First-principles data

compound, case, theory, remark, most stable charge state for EF at the valence band maximum of monoclinic HfO2 [e], "charge state of lowest formation energy, Fermi level at the CBM of monoclinic HfO2 [e]"
interstitial O near the interface of monoclinic HfO2(001) on amorphous SiO2, "0.3 Å into the monoclinic HfO2 from interface 2, bonded to 2 O at charge +2, bonded to 2 Hf + 1 Si at charge -2", TASK, one site in one model; shallow levels aren't counted; the defect moves or rebonds away from this site; its depth differs with its charge, 1, -2